Simulation summary

Task: estimate the DFT-r2SCAN result for a substitutional magnesium impurity at the yttrium site in B6 Y1 [Pm-3m] (substituted fraction x = 1/8).
Answer: substitution energy 2.9 eV

Task: estimate the r2SCAN+rVV10 result for a substitutional molybdenum impurity at the hafnium site (13-fold site) in Hf3 Te2 [I4/mmm] (substituted fraction x = 1/15).
Answer: substitution energy 1.4 eV

Q: What does DFT-PBEsol give for a substitutional iodine impurity at the sulfur site in K1 Na1 S1 [Pnma] (substituted fraction x = 1/8)?
A: The substitution energy is 1.5 eV.

Q: What does SevenNet-0 (machine-learned potential) give for Se substituting for S in Sc2SbS [R-3m] (1 in 7)?
A: The substitution energy is 0.3 eV.